First-principles data

Q: What does DFT (LDA) give for tetragonal Au₄Cu (space group I4/mmm, tetragonal)?
A: The DOS within ~0.2 eV of EF is 0.266 states/eV per atom.

Q: What does DFT (PBEsol) give for tetragonal CsKRb₂Mg₄Bi₄ (space group I4mm, tetragonal) (keeping the CsKRb₂Mg₄Sb₄ lattice) (remark: doubtful)?
A: The average high-frequency dielectric constant is 9.576 and the directionally averaged long-wavelength refractive index is 3.095.